DD-r2SCAN gives N_Si-Al_Si in elemental silicon (Si) (minimum-energy configuration at every charge state) a minimum eigenvalue of the elastic dipole tensor P(q = -1), electron chemical potential at the VBM (positive for a defect that expands the host) of -14.3 eV, a second-largest principal value of the elastic dipole tensor Pij at q = -1 with the Fermi level at the valence band edge (positive sign for expansion) of -13.4 eV and a highest principal component of the elastic dipole tensor, P_max (charge state -1, Fermi level at the valence band maximum, positive for expansion of the host) of 1.6 eV.
DFT-r2SCAN predicts that F_i-N_C in 4H-carborundum (minimum-energy configuration at every charge state) (remark: not checked against measurements) has a P_min (q = 0), lowest principal value of the elastic dipole tensor Pij (P > 0 for expansion) of 7.7 eV, an intermediate eigenvalue of the elastic dipole tensor in charge state 0 (positive for lattice expansion) of 8.7 eV and a maximum eigenvalue of the elastic dipole tensor Pij for q = 0 (positive = expansive) of 9.3 eV.
DD-r2SCAN gives a Si_Hf center in orthorhombic hafnium(IV) oxide (HfO2) in #29 (minimum-energy configuration at every charge state) (remark: not checked against measurements) a P_min (q = 0), lowest principal value of the elastic dipole tensor Pij (P > 0 for expansion) of -13.8 eV, an intermediate eigenvalue of the elastic dipole tensor in charge state 0 (positive for lattice expansion) of -7.5 eV and a maximum eigenvalue of the elastic dipole tensor Pij for q = 0 (positive = expansive) of 6.7 eV.
DD-r2SCAN predicts that an Al_N center in aluminium nitride (AlN) (minimum-energy configuration at every charge state) (remark: not checked against measurements) has a minimum eigenvalue of the elastic dipole tensor P(q = +1), electron chemical potential at the VBM (positive for a defect that expands the host) of 21.8 eV, a second-largest principal value of the elastic dipole tensor Pij at q = +1 with the Fermi level at the valence band edge (positive sign for expansion) of 21.8 eV and a highest principal component of the elastic dipole tensor, P_max (charge state +1, Fermi level at the valence band maximum, positive for expansion of the host) of 29.0 eV.